Calculated properties

[perturbation theory (r2SCAN)] AlCu2GaTe4 (#82): electronic contribution to the dielectric constant as entered in AMSET = 10.0
[DFT-r2SCAN] Pd5RbSb3 (#63): calculated energy band gap = 0.0 eV